DFT results

We ran HSE06+D3(BJ) on Cu<sub>2</sub>I<sub>6</sub>Te in R-3 and found that its atomic volume is 32.8 Å3/atom.
When BaLa<sub>2</sub>Mg<sub>3</sub> in P4/mmm (uniaxial strain ε = -3% along [110]) is calculated with DFT-LDA, the atomic volume is 30.8 Å3/atom.